compound, symmetry, case, method, theoretical band gap [eV]
CoNiAuAgSn4, #8, -, HSE06, 0.00
NbMoW2Ru4Co8, #107, -, OFR2, 0.00
MgCdZn2O4, R3m, +1% biaxial strain in the (11-20) plane, LDA, 0.40
NaAgC2, #131, -, LDA, 1.19